We ran DFT-r2SCAN on Tm6Fe2Al [Immm] and found that its modulus of rigidity (G) is 34 GPa and its E is 85 GPa.
We ran HSE06 + spin-orbit coupling on AlAs/Zn0.25Mg0.75S, (110) orientation, at the in-plane lattice constant of Ge (remark: this method failed a lab check: barrier for electrons) and found that its CBM of Zn0.25Mg0.75S relative to AlAs is 0.0108 eV.
We ran r²SCAN+rVV10 with HSE06 band edges on HfO2(110) (Pca21) on a rhombohedral MgTiO3(10-14) substrate and found that its VBM of HfO2 relative to MgTiO3 is 0.489 eV and its CBM of HfO2 relative to MgTiO3 is 1.26 eV.
When TaV2C [Cmcm] is calculated with DFT-r2SCAN, the mass density is 10.39 g/cm^3, the formation energy with respect to competing phases is 51 meV per atom, the cohesive energy per atom is 6.64 eV per atom and the DOS(EF) is 0.36 per eV per atom.
We ran r²SCAN+rVV10 with HSE06 band edges on trigonal La2O2S(01-11) on a tetragonal NdSF(001) substrate (remark: 4f levels left out) and found that its VBM of La2O2S relative to NdSF is -0.360 eV and its CBM of La2O2S relative to NdSF is 1.67 eV.
We ran r²SCAN+rVV10 with HSE06 band edges on P63/mmc MoSe2(0001) on I41/amd ZrSiO4(100) and found that its VBM of MoSe2 relative to ZrSiO4 is 3.29 eV and its CBM of MoSe2 relative to ZrSiO4 is -1.80 eV.
When cubic Au(111) on orthorhombic RbO(011) is calculated with r²SCAN+rVV10 (remark: this method failed a lab check: work of separation), the interface separation energy is 0.632 J/m².
We ran r²SCAN+rVV10 on Pnnm Zr2Se(010) on P63/mmc Ho(10-11) and found that its interface separation energy is 2.69 J/m², its shortest interfacial contact distance is 2.78 angstrom and its contact potential difference is 0.456 eV.
We ran r²SCAN+rVV10 on cadmium polonide (CdPo) [F-43m] and found that its net magnetization is 0.00 μ_B/atom.
We ran r²SCAN+rVV10 with HSE06 band edges on the hexagonal Hf(10-11)/monoclinic SrGa4O7(110) interface, fit 3 (remark: this method failed a lab check: a barrier's change between two metals on one substrate) and found that its Ec − EF at the interface is 0.126 eV and its EF − Ev at the interface is 4.25 eV.
We ran r²SCAN+rVV10 with HSE06 band edges on F-43m CdTe(110) on F-43m InP(110) and found that its VBM of CdTe relative to InP is 0.0373 eV and its CBM of CdTe relative to InP is -0.0534 eV.
We ran r²SCAN+rVV10 on Fm-3m TiC(100) on P-4m2 AlGaAs2(100) [zincblende (110)] and found that its shortest interfacial contact distance is 1.95 angstrom and its potential step due to the interface dipole is 0.304 eV.
When cubic CaF2(110) on a cubic GaAs(110) substrate is calculated with r²SCAN+rVV10 with HSE06 band edges, the VBM of CaF2 relative to GaAs is -5.63 eV and the CBM of CaF2 relative to GaAs is 2.55 eV.
When hexagonal WB2(0001) on rhombohedral MgTiO3(0001) is calculated with r²SCAN+rVV10 (remark: this method failed a lab check: work of separation), the interface separation energy is 2.40 J/m².
We ran r²SCAN+rVV10 on Nb(110)/Sr2TiO4(001) (K2NiF4 structure) (remark: this method failed a lab check: a work of adhesion's change between two substrates) and found that its work of interfacial separation per unit area is 1.37 J/m², its work of adhesion (lesser of the work of separation and twice the metal surface energy) is 1.37 J/m² and its wetting angle is 117 degrees.
When tetragonal Ba3In2O6(001) on cubic NaBr(100), fit 2 is calculated with r²SCAN+rVV10, the interface separation energy is 0.331 J/m², the shortest interfacial contact distance is 2.31 angstrom and the potential step due to the interface dipole is -0.926 eV.
When cubic CaS(100) on a tetragonal LaOF(001) substrate is calculated with r²SCAN+rVV10 with HSE06 band edges, the VBM of CaS relative to LaOF is 0.986 eV and the CBM of CaS relative to LaOF is -2.01 eV.
When cubic Ba2MgWO6(111) on hexagonal WSe2(0001) is calculated with r²SCAN+rVV10, the interface separation energy is 0.447 J/m², the shortest interfacial contact distance is 3.03 angstrom and the potential step due to the interface dipole is -0.295 eV.
When orthorhombic SrZnO2(001) on a cubic Si(111) substrate is calculated with r²SCAN+rVV10 with HSE06 band edges, the VBM of SrZnO2 relative to Si is -3.05 eV and the CBM of SrZnO2 relative to Si is -0.313 eV.
We ran r²SCAN+rVV10 on cubic Ag(100) on cubic Gd2O3(110) (remark: this method failed a lab check: work of separation) and found that its interface separation energy is 0.887 J/m².
When Pd(111)/CaO(001) (rock salt structure) is calculated with r²SCAN+rVV10 with HSE06 band edges, the Ec − EF at the interface is 3.16 eV.
When I4/mmm In(110) on F-43m YPtSb(110), fit 3 is calculated with r²SCAN+rVV10 with HSE06 band edges (remark: this method failed a lab check: a barrier's change between two metals on one substrate), the Ec − EF at the interface is 0.682 eV and the EF − Ev at the interface is -0.0397 eV.
We ran r²SCAN+rVV10 on Fm-3m Xe(111) on Fd-3m Si(111), fit 2 and found that its shortest interfacial contact distance is 3.74 angstrom.
When rhombohedral CaCN2(01-12) on a TiO2(110) (P42/mnm) substrate is calculated with r²SCAN+rVV10 with HSE06 band edges, the VBM of CaCN2 relative to TiO2 is 1.77 eV and the CBM of CaCN2 relative to TiO2 is 3.25 eV.
When cubic SnTe(111) on hexagonal Sr3GaN3(0001) is calculated with r²SCAN+rVV10, the interface separation energy is 0.735 J/m², the shortest interfacial contact distance is 2.21 angstrom and the potential step due to the interface dipole is 1.59 eV.
We ran r²SCAN+rVV10 on hexagonal TaS2(0001) on cubic PrPt2(111) and found that its interface separation energy is 2.58 J/m², its shortest interfacial contact distance is 2.53 angstrom and its contact potential difference is 2.02 eV.
We ran r²SCAN+rVV10 on Ir(111)/CaZrO3(001) (orthorhombic perovskite structure) and found that its interfacial distance is 2.00 angstrom.
When monoclinic CuAl(001) on orthorhombic Ba2In2O5(100) is calculated with r²SCAN+rVV10 (remark: this method failed a lab check: work of separation), the interface separation energy is 2.23 J/m².
When the cubic Mo(110)/rhombohedral MgPdF6(01-12) interface is calculated with r²SCAN+rVV10 with HSE06 band edges (remark: this method failed a lab check: a barrier's change between two metals on one substrate), the Ec − EF at the interface is 1.12 eV and the EF − Ev at the interface is 3.12 eV.
When cubic Au(110) on orthorhombic BaMgF4(010) is calculated with r²SCAN+rVV10 (remark: this method failed a lab check: work of separation), the interface separation energy is 0.472 J/m².
We ran r²SCAN+rVV10 with HSE06 band edges on cubic GaP(111)B on a rhombohedral Bi2Te2Se(0001) substrate, fit 2 and found that its VBM of GaP relative to Bi2Te2Se is 0.821 eV and its CBM of GaP relative to Bi2Te2Se is 2.74 eV.
When Pnna GeAsSe(001) on Ia-3 Y2O3(110) is calculated with r²SCAN+rVV10 with HSE06 band edges, the VBM of GeAsSe relative to Y2O3 is 0.435 eV and the CBM of GeAsSe relative to Y2O3 is -2.97 eV.